DFT results

Q: What does LAK on r2SCAN geometries give for an O atom (bonded to 1 In, 2 Ga and 1 Zn; 2.73 Å from the defect) at an O vacancy holding two H (charge 0; as two H on metals; the missing O was bonded to 2 In, 1 Ga and 1 Zn; nearest metals In at 2.1 Å, Zn at 2.2 Å, Ga at 2.3 Å, In at 2.6 Å and Zn at 3.0 Å) in amorphous InGaZnO4 (remark: such values missed their lab check; a learned potential made the glass)?
A: The ¹⁷O QCC (C_Q) is -2.83 MHz.